First-principles data

Crystal; Space group; System; Method; Remark; Result; expt.
Hf2Rh2Au; P4/mbm; -; HSE; doubtful: it includes the strain energy of another functional's geometry; formation energy -0.88 eV per atom; -
Sc7NiBr12; R-3; -; DFT-LDA; -; largest spin moment on one atom 0.000 μB; -
ZnGaSnSb3; Imm2; neutral Sb vacancy (next to 2 Sn and 2 Zn), 30-atom cell; GGA-PBEsol; -; density of states within about 0.4 eV of the Fermi level 0.203 states/eV per atom; -
VSe2; -; nanosheet; HSE; -; electron affinity 4.95 eV; -
In3AlO6; P-6m2; neutral Al-on-In antisite (5-fold site), 30-atom cell; RS-DDH; -; "calculated widest gap near the Fermi level 3.581 eV; calculated gap between filled and empty levels 3.581 eV"; -
Pt6Ag5; C2/m; (100) surface, 22.1 Å film; HSE12; -; work function 5.27 eV; -
(110) MgPtAgGa surface; F-43m; 11.1 Å film; MS-PBEl; doubtful: it includes the strain energy of another functional's geometry; surface energy 0.93 J/m²; -
Gd2Ti2O7; Fd-3m; -; r²SCAN; -; "calculated widest gap near the Fermi level 3.239 eV; calculated gap between filled and empty levels 3.239 eV"; band gap 3.5 eV (cubic pyrochlore)
CrRu5Al4; P4/mmm; (110) surface, 8.4 Å film; r²SCAN; -; calculated band gap 0.00 eV; -
rutile TiO2; P42/mnm; -; PBE0; -; "elastic constant C44 133.0 GPa; Poisson's ratio (Hill average) 0.277; longitudinal speed of sound in a polycrystal 9.795 km/s; transverse speed of sound in a polycrystal 5.439 km/s; elastic Debye temperature 829.1 K"; C44 124.4 GPa (rutile, single crystal, 298 K, adiabatic), Poisson's ratio 0.28 (rutile), longitudinal speed of sound 9.21 km/s (rutile, isotropic polycrystalline average), transverse speed of sound 5.15 km/s (rutile, polycrystal), Debye temperature 760 K (rutile)
Y2AuP2O; C2/m; (110) surface, 11.5 Å film; GGA-PBEsol; -; electron affinity 3.07 eV; -
LuH2O2Cl; Pnma; Br substituting for Cl, 1 in 8; DD-RSH-CAM; -; "calculated widest gap near the Fermi level 7.813 eV; calculated gap between filled and empty levels 7.813 eV"; -
Ti2GaC MAX phase; -; Si on the Ga site, 1 in 8; HSE12s; -; density of states within about 0.4 eV of the Fermi level 0.263 states/eV per atom; -
Pt3SeS5; -; Al substituting for Pt (next to 6 S) in a sheet, 1 in 9; HSE; doubtful; work function 6.53 eV; -
Fe2Co; P-6m2; (11-20) surface, 4.9 Å film; GGA-PBEsol; doubtful; net magnetic moment 1.85 μB per atom; -
Cs2LiIrBr6; P-3m1; Te on the Br site, 1 in 18; r²SCAN+D3(BJ)-ATM; -; "net spin moment of the cell 1 μB; largest spin moment on one atom 0.376 μB"; -